Simulation summary

r²SCAN+SOC predicts that ZnIn2Te2S2 (P1) has a thermopower of the undoped material at 900 K assuming DOS-proportional scattering of -730 uV/K.
HSE06+SOC gives Ruddlesden–Popper Cs2SnI2Cl2 (I4/mmm) a thermopower of the undoped material at 900 K assuming DOS-proportional scattering of 197 uV/K.
r²SCAN+SOC predicts that AgCu2PS4 (Pmn2_1) has a thermopower of the undoped material at 900 K assuming DOS-proportional scattering of -665 uV/K.
HSE06+SOC gives NbP (I4_1md) a thermopower of the undoped material at 300 K assuming DOS-proportional scattering of 18 uV/K, a thermopower of the undoped material at 600 K assuming DOS-proportional scattering of 16 uV/K and a thermopower of the undoped material at 900 K assuming DOS-proportional scattering of 14 uV/K.
r²SCAN+SOC predicts that RhBO3 (R-3c) (remark: The undoped crystal's own electrons and holes change the coefficient by 10 μV/K or more up to 10¹⁸ per cm³ at 900 K, and the second set's often at heavier doping and lower temperature too. Those values hang on the gap, and on giving electrons and holes the same relaxation time. r2SCAN usually makes a gap too narrow. HSE06 gives these bands a gap of 3.13 eV) has a thermopower of the undoped material at 900 K assuming DOS-proportional scattering of -674 uV/K.
r²SCAN+SOC predicts that BiIrSe (P213) (remark: The undoped crystal's own electrons and holes change the coefficient by 10 μV/K or more up to 10¹⁸ per cm³ at 600 K and up to 10¹⁹ at 900 K, and the second set's often at heavier doping and lower temperature too. Those values hang on the gap, and on giving electrons and holes the same relaxation time. r2SCAN usually makes a gap too narrow. HSE06 gives these bands a gap of 1.00 eV) has a thermopower of the undoped material at 300 K assuming DOS-proportional scattering of -122 uV/K, a thermopower of the undoped material at 600 K assuming DOS-proportional scattering of -83 uV/K and a thermopower of the undoped material at 900 K assuming DOS-proportional scattering of -41 uV/K.
r²SCAN+SOC gives AgCd2GaSe4 (Pm) (remark: The undoped crystal's own electrons and holes change the coefficient by 10 μV/K or more up to 10²⁰ per cm³ at 300 K, up to 10²⁰ at 600 K and up to 10²⁰ at 900 K, and the second set's often at heavier doping and lower temperature too. Those values, of which some even have their sign reversed, hang on the gap, and on giving electrons and holes the same relaxation time. r2SCAN usually makes a gap too narrow. HSE06 gives these bands a gap of 0.02 eV) a thermopower of the undoped material at 300 K assuming DOS-proportional scattering of -124 uV/K, a thermopower of the undoped material at 600 K assuming DOS-proportional scattering of -110 uV/K and a thermopower of the undoped material at 900 K assuming DOS-proportional scattering of -86 uV/K.
r²SCAN+SOC predicts that BiAsTeSe2 (R3m) (remark: The undoped crystal's own electrons and holes change the coefficient by 10 μV/K or more up to 10¹⁸ per cm³ at 300 K, up to 10¹⁹ at 600 K and up to 10²⁰ at 900 K, and the second set's often at heavier doping and lower temperature too. Those values, of which some even have their sign reversed, hang on the gap, and on giving electrons and holes the same relaxation time. r2SCAN usually makes a gap too narrow. HSE06 gives these bands a gap of 0.24 eV) has a thermopower of the undoped material at 300 K assuming DOS-proportional scattering of -193 uV/K, a thermopower of the undoped material at 600 K assuming DOS-proportional scattering of -120 uV/K and a thermopower of the undoped material at 900 K assuming DOS-proportional scattering of -88 uV/K.
r²SCAN+SOC predicts that KAg2PS4 (I-42m) has a thermopower of the undoped material at 900 K assuming DOS-proportional scattering of -812 uV/K.
r²SCAN+SOC predicts that Sr2GaGeN (P2_1/m) (remark: The undoped crystal's own electrons and holes change the coefficient by 10 μV/K or more up to 10¹⁸ per cm³ at 300 K, up to 10¹⁹ at 600 K and up to 10²⁰ at 900 K, and the second set's often at heavier doping and lower temperature too. Those values hang on the gap, and on giving electrons and holes the same relaxation time. r2SCAN usually makes a gap too narrow. HSE06 gives these bands a gap of 0.50 eV) has a thermopower of the undoped material at 300 K assuming DOS-proportional scattering of 360 uV/K, a thermopower of the undoped material at 600 K assuming DOS-proportional scattering of 207 uV/K and a thermopower of the undoped material at 900 K assuming DOS-proportional scattering of 162 uV/K.
r²SCAN+SOC gives BaP10 (Cmc2_1) a thermopower of the undoped material at 900 K assuming DOS-proportional scattering of 218 uV/K.
HSE06+SOC gives Cu2MgGeSe4 (I-42m) a thermopower of the undoped material at 600 K assuming DOS-proportional scattering of -954 uV/K and a thermopower of the undoped material at 900 K assuming DOS-proportional scattering of -630 uV/K.
HSE06+SOC predicts that AgZnGaSe3 (Cm) has a thermopower of the undoped material at 900 K assuming DOS-proportional scattering of -608 uV/K.
r²SCAN+SOC predicts that LaInSe2 (Amm2) (remark: The undoped crystal's own electrons and holes change the coefficient by 10 μV/K or more up to 10¹⁸ per cm³ at 300 K, up to 10¹⁹ at 600 K and up to 10²⁰ at 900 K, and the second set's often at heavier doping and lower temperature too. Those values hang on the gap, and on giving electrons and holes the same relaxation time. r2SCAN usually makes a gap too narrow. HSE06 gives these bands a gap of 0.32 eV) has a thermopower of the undoped material at 300 K assuming DOS-proportional scattering of 308 uV/K, a thermopower of the undoped material at 600 K assuming DOS-proportional scattering of 188 uV/K and a thermopower of the undoped material at 900 K assuming DOS-proportional scattering of 143 uV/K.
r²SCAN+SOC predicts that NiRhP (P4/nmm) (remark: The undoped crystal's own electrons and holes change the coefficient by 10 μV/K or more up to 10²¹ per cm³ at 300 K, up to 10²¹ at 600 K and up to 10²¹ at 900 K, and the second set's often at heavier doping and lower temperature too. Those values, of which some even have their sign reversed, hang on the overlap, and on giving electrons and holes the same relaxation time. r2SCAN can close a real gap) has a thermopower of the undoped material at 300 K assuming DOS-proportional scattering of -6 uV/K, a thermopower of the undoped material at 600 K assuming DOS-proportional scattering of -12 uV/K and a thermopower of the undoped material at 900 K assuming DOS-proportional scattering of -18 uV/K.
r²SCAN+SOC gives Ag2HgGeTe3S (Cm) (remark: The undoped crystal's own electrons and holes change the coefficient by 10 μV/K or more up to 10¹⁹ per cm³ at 600 K and up to 10²⁰ at 900 K, and the second set's often at heavier doping and lower temperature too. Those values, of which some even have their sign reversed, hang on the gap, and on giving electrons and holes the same relaxation time. r2SCAN usually makes a gap too narrow. HSE06 gives these bands a gap of 0.62 eV) a thermopower of the undoped material at 300 K assuming DOS-proportional scattering of -313 uV/K, a thermopower of the undoped material at 600 K assuming DOS-proportional scattering of -203 uV/K and a thermopower of the undoped material at 900 K assuming DOS-proportional scattering of -162 uV/K.
HSE06+SOC predicts that 3R-MoSeS has a thermopower of the undoped material at 900 K assuming DOS-proportional scattering of 618 uV/K.
r²SCAN+SOC gives LiErGe (P-62m) (remark: The undoped crystal's own electrons and holes change the coefficient by 10 μV/K or more up to 10²⁰ per cm³ at 300 K, up to 10²⁰ at 600 K and up to 10²¹ at 900 K, and the second set's often at heavier doping and lower temperature too. Those values, of which some even have their sign reversed, hang on the overlap, and on giving electrons and holes the same relaxation time. r2SCAN can close a real gap. In the DFT code and without spin-orbit coupling, HSE06 gives these bands no gap) a thermopower of the undoped material at 300 K assuming DOS-proportional scattering of -56 uV/K, a thermopower of the undoped material at 600 K assuming DOS-proportional scattering of -58 uV/K and a thermopower of the undoped material at 900 K assuming DOS-proportional scattering of -51 uV/K.
HSE06+SOC gives Ag2TeSe2S (Cc) a thermopower of the undoped material at 600 K assuming DOS-proportional scattering of -306 uV/K and a thermopower of the undoped material at 900 K assuming DOS-proportional scattering of -120 uV/K.
HSE06+SOC predicts that Ag2GeS3 (Imm2) has a thermopower of the undoped material at 600 K assuming DOS-proportional scattering of -662 uV/K and a thermopower of the undoped material at 900 K assuming DOS-proportional scattering of -440 uV/K.
r²SCAN+SOC gives CuSn2As3 (Cc) (remark: The undoped crystal's own electrons and holes change the coefficient by 10 μV/K or more up to 10¹⁹ per cm³ at 300 K, up to 10²⁰ at 600 K and up to 10²⁰ at 900 K, and the second set's often at heavier doping and lower temperature too. Those values, of which some even have their sign reversed, hang on the overlap, and on giving electrons and holes the same relaxation time. r2SCAN can close a real gap) a thermopower of the undoped material at 300 K assuming DOS-proportional scattering of -7 uV/K, a thermopower of the undoped material at 600 K assuming DOS-proportional scattering of -40 uV/K and a thermopower of the undoped material at 900 K assuming DOS-proportional scattering of -53 uV/K.
r²SCAN+SOC gives ordered ZnSe0.8S0.2 (R3m) a thermopower of the undoped material at 900 K assuming DOS-proportional scattering of -997 uV/K.
HSE06+SOC predicts that Bi2Te3 (Fmm2) has a thermopower of the undoped material at 300 K assuming DOS-proportional scattering of -326 uV/K, a thermopower of the undoped material at 600 K assuming DOS-proportional scattering of -207 uV/K and a thermopower of the undoped material at 900 K assuming DOS-proportional scattering of -158 uV/K.
HSE06+SOC predicts that CuRhS2 (R-3m) has a thermopower of the undoped material at 900 K assuming DOS-proportional scattering of -829 uV/K.